Calculated properties

gaseous CoCp(CO)(OH2), name: aqua(carbonyl)(cyclopentadienyl)cobalt | ωB97M-V//ωB97X-D3(BJ) (remark: not checked against measurements; a ground state's spin is unsure) | adiabatic IP: 6.14 eV
gaseous ZrCl4(C2H4), name: tetrachloro(ethylene)zirconium | CCSD(T)//ωB97X-D3(BJ) (remark: not checked against measurements; DFT may falsely share the charge between the ion's pieces) | adiabatic ionisation energy (cation relaxes to weakly associated fragments): 9.93 eV
gaseous Cr(C2H4)(CO)4, name: tetracarbonyl(ethylene)chromium | r2SCAN-D4//ωB97X-D3(BJ) (remark: not checked against measurements; the double hybrid and the other functionals disagree; a ground state's spin is unsure; this method's vertical and adiabatic electronic energies are in an impossible order, so at least one is poor) | adiabatic IP: 8.07 eV
gaseous CoCp(PF3), name: (cyclopentadienyl)(trifluorophosphine)cobalt | PBE0-D3(BJ)//ωB97X-D3(BJ) (remark: not checked against measurements; a ground state's spin is unsure) | adiabatic IP: 7.15 eV